[a mean-field microkinetic model on optB88-vdW//rev-vdW-DF2 (worse than guessing on published processes)] thermal ALD of Ir on Ir(111) from Ir(EtCp)(cod), then H2O2, doses: 10 Pa for 2 s then 100 Pa for 10 s, with 5 s purges, cod: 1,5-cyclooctadiene (remark: this model missed its lab check; the model has no sink for the precursor's carbon, so any that stays limits growth; no growth of Ir, with solid C favoured; that may be false, as this functional puts deposition too far uphill): net per-cycle Ir growth at 100 °C = 0.00 atoms/nm²